LiO₂RbZn in I4̄m2
functional: HSE06
computed min. direct gap: 3.971 eV

GaAl2B2P3N2 in Imm2
functional: PET-MAD-S 1.6 (machine-learned potential)
remark: doubtful: the cell and its end members may not have kept one structure
ΔE_mix vs. Imm2 GaAl₂B₂N₅ and Imm2 GaAl₂B₂P₅: 421.1 meV atom⁻¹

Pd2CuIn4 in R-3m
functional: LDA
average DOS within approximately ±0.4 eV of the Fermi level: 0.426 states/eV per atom

PuNiC2 in Amm2, (010) surface, 4.5 Å film
functional: rVV10
total magnetic moment per atom: 1.37 μB per atom